Computed values

Ga2O3, thin film exposing the (0001) face, thickness ≈ 9 Å, Y substituted for the outermost Ga; HSE06@PBE; calculated lowest direct band-gap energy E_dir 2.978 eV
YSc2AlN4 (space group No. 8), (010) slab, 4.7 Å slab; HSE06 hybrid DFT (remark: doubtful: the step to a band edge, which was taken from another method's bands, may not hold here); calculated lowest direct band-gap energy E_dir 0.402 eV